First-principles data

Cr$_2$TiTe$_2$Se$_2$ in Cm, no. 8, -1% uniaxial strain along [100] by PET-OMat-S (machine-learned potential) -> strain energy per atom 0.467 meV atom⁻¹, σ (uniaxial, tension positive) -0.674 GPa